DFT results

compound; method; remark; result
Pt-substitutional Os in freestanding ML 1T-PtS₂; HSE06; "a hybrid suits the metal reservoir poorly; not checked against measurements"; formation energy when neutral (from hcp Os and fcc Pt) 1.45 eV
Nb on Mo's site beside Cl on S's site in free-standing monolayer 2H-MoS2; HSE06; "a lower bound, as the guest's own compounds aren't counted; not checked against measurements"; "neutral-state formation energy ΔH_f (Mo-rich limit, Nb in equilibrium with bcc Nb and Cl with Cl₂ gas) -2.36 eV; neutral-state formation energy ΔH_f (S-rich limit, Nb in equilibrium with bcc Nb and Cl with Cl₂ gas) -3.82 eV"
Al atom adsorbed on the surface of a freestanding 1T-SnS₂ monolayer; rev-vdW-DF2; "depends on the cell's size; the adatom has sunk in, nearly as a split interstitial; the same atoms are lower as another defect; not checked against measurements"; ΔH_f(q = 0) vs fcc Al -0.46 eV
P substituting for Se in an isolated 2H-WSe₂ monolayer biaxially compressed by 2%; r²SCAN+rVV10; "depends on the cell's size; a carrier spreads over the cell; not checked against measurements"; formation energy when neutral (from black P and solid Se) 1.47 eV
Si substituting for Ga in free-standing monolayer GaTe; r²SCAN+rVV10; "a lower bound, as the guest's own compounds aren't counted; not checked against measurements"; "formation energy at q = 0 under gallium-rich conditions with diamond-cubic silicon as the Si source 1.94 eV; formation energy at q = 0 under tellurium-rich conditions with diamond-cubic silicon as the Si source 1.22 eV"
H_ad on free-standing ML BiOCl; rev-vdW-DF2; "the same atoms are lower as another defect; not checked against measurements"; formation enthalpy of the neutral defect with respect to H₂(g) 2.31 eV
substitutional Fe on the Mo site next to Se vacancy in freestanding 2H-MoSe₂ monolayer; r²SCAN+rVV10; "a lower bound, as the guest's own compounds aren't counted; not checked against measurements"; "neutral defect formation energy (Mo-rich, Fe from bcc Fe) 3.66 eV; neutral defect formation energy (Se-rich, Fe from bcc Fe) 2.64 eV"
C on N's site beside a vacancy of N in free-standing monolayer h-BN; r²SCAN+rVV10; "a lower bound, as the guest's own compounds aren't counted; not checked against measurements"; "ΔH_f of the neutral defect, B-rich, C referenced to graphite 4.83 eV; ΔH_f of the neutral defect, N-rich, C referenced to graphite 10.21 eV"
N atom adsorbed on the surface of a freestanding 1T-ZrS₂ monolayer; rev-vdW-DF2; "the same atoms are lower as another defect; not checked against measurements"; formation enthalpy of the neutral defect with respect to N₂(g) 2.83 eV
Cl_S (inner site) in free-standing monolayer TiS₃; rev-vdW-DF2; "depends on the cell's size; a carrier spreads over the cell; not checked against measurements"; formation energy of the neutral defect, referenced to Cl₂ gas and α-S -0.56 eV
an adatom of Re on free-standing monolayer 2H-WS2; r²SCAN+rVV10; "the same atoms are lower as another defect; not checked against measurements"; charge-neutral formation energy, hcp Re reference 6.78 eV
Se replacing one S atom in isolated 1L pentagonal PdS₂; rev-vdW-DF2; "a lower bound, as the guest's own compounds aren't counted; not checked against measurements"; "formation enthalpy of the neutral defect in the S-rich limit, with the Se chemical potential set by solid Se 0.15 eV; formation enthalpy of the neutral defect in the Pd-rich limit, with the Se chemical potential set by solid Se -0.14 eV"